DFT results

O(2×2)/Ru(0001) surface with hcp-site O at 1/4 ML coverage, C atom (bonded to 3 H and C; one of 8 alike) of intact adsorbed Hf(NEt2)4, coverage 0.57 per nm²
functional: r2SCAN ΔSCF on r2SCAN+rVV10 geometries
remark: its lab check passed, but had no case like this; the hole is probably overscreened in this small cell; a charge-transfer final state, so the main line may lie higher
core-level C 1s binding energy (from the Fermi level, calibrated to one measured line): 284.92 eV

monoclinic HfO2(-111) hydroxylated to 2.3 bridged and 2.3 terminal OH groups/nm², C atom (in C5H12CuSi; bonded to 2 H, C and Cu) of the adsorbed product of the step O-H* + Cu(hfac)(vtms) → O-Cu(vtms)* + Hhfac (vtms = vinyltrimethylsilane), coverage 0.76 per nm²
functional: r2SCAN ΔSCF on r2SCAN+rVV10 geometries
remark: its lab check passed, but had no case like this; the product may have lower forms
core-level C 1s binding energy (from the vacuum level of the adsorbate-free surface, calibrated to one measured line): 289.83 eV

clean MgO(100) surface, C atom (in C2H6Al; bonded to 3 H and Al; one of 2 alike) of the adsorbed product of the step AlMe3 → AlMe2* + Me*, coverage 0.71 per nm²
functional: PBEsol ΔSCF on r2SCAN+rVV10 geometries
remark: its lab check passed, but had no case like this; the product may have lower forms
core-level C 1s binding energy (from the vacuum level of the adsorbate-free surface, calibrated to one measured line): 287.72 eV

hydroxylated (-111) face of monoclinic-phase ZrO2 bearing 4.5 bridging OH groups per square nanometer, C atom (bonded to 2 H, C and Si) of intact adsorbed Si(nPr)Cl3, coverage 0.75 per nm²
functional: HSE06 ΔSCF on r2SCAN+rVV10 geometries
remark: its lab check passed, but had no case like this; partly dissociated, with a bond stretched by over 18%; at best metastable, as a reacted form is lower; a bond of the surface opens
core-level C 1s binding energy (from the vacuum level of the adsorbate-free surface, calibrated to one measured line): 288.33 eV

clean c-TaN(100) with a distorted structure, C atom (bonded to 3 H and N; one of 2 alike) of intact adsorbed HNMe2, coverage 0.65 per nm²
functional: PBEsol ΔSCF on r2SCAN+rVV10 geometries
remark: its lab check passed, but had no case like this; the thin slab distorts; the surface is metastable, as it has a lower form; the slab is probably too thin, so it may be 0.4 eV off
core-level C 1s binding energy (from the Fermi level, calibrated to one measured line): 286.75 eV

Si(100)-(2×1) with the dangling bond of every dimer atom saturated by one H, C atom (in C5HCuF6O2; bonded to H and 2 C) of the adsorbed product of the step Si-H* + Cu(hfac)2 → Si-Cu(hfac)* + Hhfac, coverage 0.85 per nm²
functional: PBEsol ΔSCF on r2SCAN+rVV10 geometries
remark: its lab check passed, but had no case like this; the product may have lower forms
core-level C 1s binding energy (from the vacuum level of the adsorbate-free surface, calibrated to one measured line): 289.22 eV

clean β-Si3N4(0001) surface, C atom (bonded to 2 H, N and C; C-N 1.49 Å, C-C 1.52 Å) of intact adsorbed SiH2(NEt2)2, coverage 0.67 per nm²
functional: r2SCAN ΔSCF on r2SCAN+rVV10 geometries
remark: its lab check passed, but had no case like this; the surface is metastable, as it has a lower form; partly dissociated, with a bond stretched by over 18%; at best metastable, as a reacted form is lower
core-level C 1s binding energy (from the vacuum level of the adsorbate-free surface, calibrated to one measured line): 290.77 eV

pristine bixbyite-type Y2O3(111), C atom (in C5H7O2; bonded to O and 2 C; one of 2 alike) of reacted acetylacetone (enol) (split into C5H7O2 (on Y) and H (on O)), coverage 0.52 per nm²
functional: PBEsol ΔSCF on r2SCAN+rVV10 geometries
remark: its lab check passed, but had no case like this; other products may be lower; less sure, as electrons probably drifted into a level that the hole pulls down
core-level C 1s binding energy (from the vacuum level of the adsorbate-free surface, calibrated to one measured line): 291.91 eV